Calculated properties

IrNiGeSi in Pm was studied in SCAN, where its density of states N(E) averaged over approximately E_F ± 0.2 eV equals 0.326 states/eV per atom. ZrPdTe2S2 in P2/m (keeping the PtPdTe2S2 lattice) was studied in r²SCAN, where its density of states N(E) averaged over approximately E_F ± 0.2 eV equals 0.219 states/eV per atom. WHfS3Te in P3m1 (at p = 0.5 GPa) was studied in r²SCAN+rVV10, where its density of states N(E) averaged over approximately E_F ± 0.2 eV equals 0.397 states/eV per atom. Cd2AsI in P-6m2 was studied in LDA, where its density of states N(E) averaged over approximately E_F ± 0.2 eV equals 0.252 states/eV per atom and its average Fermi velocity equals 4.894 10⁵ m/s. ZrV3N4 in Pm-3m (on the lattice of Hf3ZrN4) was studied in GGA-PBEsol, where its density of states N(E) averaged over approximately E_F ± 0.2 eV equals 1.102 states/eV per atom, its spin polarisation near the Fermi level equals 62.01 %, its shear modulus (VRH average) equals 73.67 GPa, its VRH-averaged elastic modulus E equals 170.4 GPa, its elastic constant C11 equals 156.4 GPa and its elastic constant C12 equals 45.73 GPa. Within PW91, Ta4NbC5 in I4/mmm is found to have a density of states N(E) averaged over approximately E_F ± 0.2 eV of 0.324 states/eV per atom. Si4GeC3 in P-43m (ε_biax = -3% in the (001) plane) was studied in MS2, where its density of states N(E) averaged over approximately E_F ± 0.2 eV equals 0.111 states/eV per atom. Within r²SCAN, TiMoN2 in P-6m2 (keeping the ZrMoN2 lattice) is found to have a density of states N(E) averaged over approximately E_F ± 0.2 eV of 0.469 states/eV per atom and an average Fermi velocity of 3.610 10⁵ m/s. Within GGA-PBE, PtRu3Ge2Si2 in Amm2 is found to have a density of states N(E) averaged over approximately E_F ± 0.2 eV of 0.434 states/eV per atom. Pb2RuNbO6 in P4/mmm (keeping the Ba2RuNbO6 lattice) was studied in GGA-PBE, where its density of states N(E) averaged over approximately E_F ± 0.2 eV equals 0.286 states/eV per atom and its largest atomic spin magnetic moment equals 0.844 μ_B. Within WC, TaW2CN2 in Amm2 is found to have a density of states N(E) averaged over approximately E_F ± 0.2 eV of 0.330 states/eV per atom. CaZn2Cu3 in Cmmm was studied in r²SCAN (remark: doubtful: the k-mesh, or the interpolation on it, may be too coarse), where its density of states N(E) averaged over approximately E_F ± 0.2 eV equals 0.437 states/eV per atom. GeCSi6 in Cm (ε_biax = -2.4% in the (100) plane) was studied in optB88-vdW, where its density of states N(E) averaged over approximately E_F ± 0.2 eV equals 0.096 states/eV per atom, its E(ε) − E(0) equals 13.77 meV/atom and its avg. in-plane stress (+ = tension) equals -4.978 GPa. IrCoNiSi6 in I4mm was studied in r²SCAN, where its density of states N(E) averaged over approximately E_F ± 0.2 eV equals 0.273 states/eV per atom. Within AM05, NbTi3C4 in Pmmm (ε_biax = +1.2% in the (001) plane) (remark: doubtful: the k-mesh, or the interpolation on it, may be too coarse) is found to have a density of states N(E) averaged over approximately E_F ± 0.2 eV of 0.249 states/eV per atom. SrZn2N2 in P2/m was studied in GGA-PBEsol, where its density of states N(E) averaged over approximately E_F ± 0.2 eV equals 0.209 states/eV per atom. ZrSnSe4 in P-3m1 (keeping the VSnSe4 lattice) was studied in GGA-PBE, where its density of states N(E) averaged over approximately E_F ± 0.2 eV equals 0.149 states/eV per atom. CaCdGe in P-62m was studied in AM05 (remark: doubtful), where its density of states N(E) averaged over approximately E_F ± 0.2 eV equals 0.099 states/eV per atom. Within LDA, antifluorite magnesium stannide in Fm-3m (remark: doubtful) is found to have a density of states N(E) averaged over approximately E_F ± 0.2 eV of 0.074 states/eV per atom. Ga3P2Sb in P3m1 was studied in GGA-PBEsol, where its density of states N(E) averaged over approximately E_F ± 0.2 eV equals 0.036 states/eV per atom, its shear modulus (VRH average) equals 40.89 GPa, its VRH-averaged elastic modulus E equals 102.5 GPa, its elastic constant C11 equals 127.8 GPa, its elastic constant C12 equals 43.01 GPa and its elastic constant C13 equals 33.91 GPa. Within GGA-PBE, Fe2MnNi in P2/m (remark: not the ground state) is found to have a density of states N(E) averaged over approximately E_F ± 0.2 eV of 1.534 states/eV per atom, an average Fermi velocity of 2.272 10⁵ m/s, a spin polarisation near the Fermi level of 26.51 % and a largest atomic spin magnetic moment of 1.846 μ_B. Within GGA-PBE, Hf3Ge in Pm-3n is found to have a density of states N(E) averaged over approximately E_F ± 0.2 eV of 1.177 states/eV per atom, a shear modulus (VRH average) of 44.16 GPa, a VRH-averaged elastic modulus E of 117.2 GPa, an elastic constant C11 of 222.4 GPa, an elastic constant C12 of 57.78 GPa and an elastic constant C44 of 28.32 GPa. Within r²SCAN, Fe3Ni2 in C2/m (ε_[001] = -2.25%, uniaxial) is found to have a density of states N(E) averaged over approximately E_F ± 0.2 eV of 0.798 states/eV per atom, a spin polarisation near the Fermi level of -68.45 % and a largest atomic spin magnetic moment of 2.763 μ_B. In experiments on unstrained Fe0.6Ni0.4 (alloy, Fm-3m), the ordered moment is 2.44 μB (polycrystal, for Fe, 298 K, disordered, neutron scattering). Within WC, Al2PSb in P4/mmm (at p = 6 GPa) is found to have a density of states N(E) averaged over approximately E_F ± 0.2 eV of 0.473 states/eV per atom.